Computed values

Task: estimate the rev-vdW-DF2 result for Ni(iPr-amd)2(ads) → Ni(CH₃CH(CH₃)NC(CH₃)NC(CH₃)CH₃)(iPr-amd)(ads) + H(ads) on C₂H₅-precovered (3.0 per nm²) Al/Ni-terminated NiAl(110) (1.64 nm² cell, iPr-amd: N,N'-diisopropylacetamidinate) (remark: this method missed its lab check on clean surfaces' barriers; the clean surface was searched harder than the layer; it binds differently on the clean surface).
Answer: energy of the transition state less that on the clean surface, both relative to the gas 0.70 eV

Task: estimate the rev-vdW-DF2 result for the band of the Sn-O stretch of OH bonded to Sn (the higher in wavenumber of 2 such; one mode per cell) at the reacting site before the step Sn-O-H* + HfCl4 → Sn-O-HfCl3* + HCl (earlier: SnCl4 binds at O-H and loses Cl as HCl, then H2O replaces the grafted group's Cl with OH, releasing HCl (three times)) on α-cristobalite SiO₂(101) slab bearing 4.9 single silanols (≡Si-OH) per square nanometer of surface (in-plane cell area of 1.6 nm²) (remark: not checked against measurements).
Answer: infrared intensity (per cell, field normal to the surface) 38 km/mol

Q: What does r2SCAN+rVV10 give for a gain peak (mostly the scissor of NH2 bonded to Ga) in the infrared difference spectrum (after less before, reacting groups only, field normal to the surface, 20 cm-1 line width) of the step N-H* + HfCl4 → N-HfCl3* + HCl on GaN(10-10) passivated with one NH₂ group on every outermost Ga and one H atom on every outermost N (in-plane cell area of 1.0 nm²) (remark: the product may have lower forms)?
A: The harmonic wavenumber is 1599 cm-1.

Q: What does RPBE ΔSCF on r2SCAN+rVV10 geometries give for a C atom (bonded to 3 H and C; one of 3 alike) of intact adsorbed dicobalt hexacarbonyl tert-butylacetylene on Rh(111) (clean surface) (θ = 1.01 nm⁻²) (remark: its lab check passed, but had no case like this; partly dissociated, with a bond stretched by over 18%; at best metastable, as a reacted form is lower; a charge-transfer final state, so the main line may lie higher)?
A: The core-level C 1s binding energy (from the Fermi level, calibrated to one measured line) is 284.11 eV.

Q: What does HSE06 on r2SCAN geometries give for an O atom (bonded to 3 In; 3.43 Å from the defect) at interstitial H (charge -1; as a hydroxyl; nearest metals Zn at 2.3 Å, In at 2.5 Å, Zn at 2.5 Å, In at 2.7 Å and In at 3.0 Å) in amorphous oxide with a metal composition of In:Ga:Zn = 3:1:1 (remark: such values missed their lab check; a learned potential made the glass; metals trap two of the electrons, and in HSE06 such forms are almost never as stable as charge +1)?
A: The quadrupole coupling C_Q of ¹⁷O is 4.14 MHz.

Task: estimate the r²SCAN result for an In atom (bonded to 6 O; 3.53 Å from the defect) at an O vacancy with one H 2.8 Å away (charge -1; as H on metal; the missing O was bonded to 4 In; the metals nearest to the vacant site are In at 1.7 Å, In at 2.0 Å, In at 2.2 Å, In at 2.4 Å and Ga at 3.4 Å) in amorphous In-Ga-Zn oxide (In:Ga:Zn = 3:2:1) (remark: such values missed their lab check, which had only other elements; a learned potential made the glass; it may ionize in a larger cell; metals trap two of the electrons, and in HSE06 such forms are almost never as stable as charge +1; the sign means little, as η is near 1).
Answer: quadrupole coupling C_Q of ¹¹⁵In 156 MHz and field-gradient asymmetry η 0.99

Task: estimate the HSE result for a V_O filled by one H in amorphous In-Hf-O, In:Hf = 5:1 (remark: a learned potential made the glass; not checked against measurements; leaves out levels buried in the valence band; some of its traps are shallow in r2SCAN, and may ionise in a larger cell).
Answer: standard deviation over sites of the filled Kohn-Sham defect level (charge -1) 0.41 eV

Q: What does r2SCAN-D4//ωB97X-D3(BJ) give for the pre-reaction complex of the gas-phase reaction MoCl₅ + SiH₃OH → Mo(OSiH₃)Cl₄ + HCl (doublet; second reactant: a molecular model of a lone silanol, in its smallest model; surface modeled: silica) (remark: not checked against measurements)?
A: The enthalpy at 298 K relative to the separated reactants is -52.8 kJ/mol.

Q: What does r²SCAN give for an O atom (bonded to 1 Ga and 2 Zn at 1.82 to 1.95 Å) (the higher in coupling of 2 such) in amorphous gallium zinc oxide with an atomic Ga:Zn ratio of 1:1 (melt-quench model no. 6, without defects) (remark: such values missed their lab check; a learned potential made the glass)?
A: The quadrupole coupling C_Q of ¹⁷O is 5.89 MHz and the field-gradient asymmetry η is 0.50.

Q: What does DFT-LDA give for (Lu, F) co-doped anatase TiO₂ (1 Lu_Ti + 1 F_O in 16 f.u.) (stress-free orthorhombic cell (Pmm2), most stable ordering examined, axes of the anatase prototype with a ≤ b) (remark: not checked against measurements)?
A: The lattice constant a is 3.750 Å, the lattice constant b is 3.764 Å, the lattice constant c is 9.622 Å and the volume per formula unit is 33.95 Å³.

Q: What does r2SCAN+rVV10 give for a surface O atom (bonded to H and Si, and to Ga of the adsorbate; 0.1 Å below the adsorbate-free surface's top heavy atom) beside the adsorbed product of the step O-H* + GaMe3 → O-GaMe2* + CH4 on Si(100)-(2×1) slab with one OH at the same end of every dimer in a row and one H at the opposite end (θ = 0.85 nm⁻²) (remark: the surface is metastable, as it has a lower form; the product may have lower forms)?
A: The bond length O-H is 0.96 Å, the bond length O-Si is 1.71 Å and the bond length O-Ga (to the adsorbate) is 2.25 Å.

Task: estimate the r²SCAN result for S diffusion along the coincidence interface of Rh(111) with bcc Ta(110) (CSL-type match of 6:5 surface cells, in-plane rotation 19.5°, Ta strain -0.4% and -2.4%) (remark: this method missed its lab check; an idealized interface; may depend on the cell's width; metastable, as the host can rebuild around the defect; the defect probably lies lower away from the interface).
Answer: segregation energy from its most stable site in bulk Rh (negative if bound) -0.98 eV